Simulation summary

[r²SCAN+rVV10] Y3Si2Te2 (P-6m2): volume = 24.7 Å³ per atom
[DFT-r2SCAN] Cd2Bi2O7 (Fd-3m, no. 227): volume = 13.9 Å³ per atom
[DFT-r2SCAN] pyrochlore Y2Hf2O7 (Fd-3m): volume = 13.0 Å³ per atom
[DFT-r2SCAN] NiHf6Ge2 (P-62m, no. 189): volume = 18.9 Å³ per atom
[rev-vdW-DF2] NaB13C2 (Imma, no. 74): volume = 7.8 Å³ per atom
[DFT-r2SCAN] HfNF (P21/c): volume = 12.3 Å³ per atom
[DFT-r2SCAN] HfBe2F8 (P-4n2, no. 118): volume = 12.2 Å³ per atom
[DFT-r2SCAN] NiTa4P (Pmc21, no. 26): volume = 15.6 Å³ per atom